amorphous InGaZnO4 of low density (4.75 g/cm³), O atom (bonded to 1 In, 1 Ga and 2 Zn at 1.91 to 2.26 Å), defect-free, quenched sample 1 | LAK on r2SCAN geometries (remark: such values missed their lab check; a learned potential made the glass) | C_Q(¹⁷O) -3.05 MHz
amorphous oxide with a metal composition of In:Ga:Zn = 1:1:2, O atom (bonded to 2 In, 1 Ga and 1 Zn; to 2 In and 1 Ga without the defect; 3.85 Å from the defect) at interstitial H (charge +1; as a hydroxyl; nearest metals Zn at 2.3 Å, Ga at 2.4 Å, Ga at 2.7 Å, Zn at 2.9 Å and Zn at 3.1 Å) | r²SCAN (remark: such values missed their lab check; a learned potential made the glass; includes a lasting rearrangement of the glass) | C_Q(¹⁷O) 2.45 MHz | quadrupole asymmetry parameter η 0.11
amorphous oxide with a metal composition of In:Ga:Zn = 4:1:1, O atom (bonded to 2 In and 1 Ga; 3.76 Å from the defect) at an O vacancy (charge 0; the missing O was bonded to 1 In and 2 Ga; nearest metals Ga at 1.4 Å, In at 1.9 Å, Ga at 2.0 Å, In at 3.5 Å and In at 3.6 Å) | LAK on r2SCAN geometries (remark: such values missed their lab check; a learned potential made the glass) | C_Q(¹⁷O) 4.64 MHz